optB88-vdW run on Ag1 Pd1 Sn1 Zr1 (space group F4̄3m) (remark: doubtful: it includes the strain energy of another functional's geometry) finished: energy of mixing from ZrPd2Sn and ZrAg2Sn in the Fm-3m structure = -20.78 meV/atom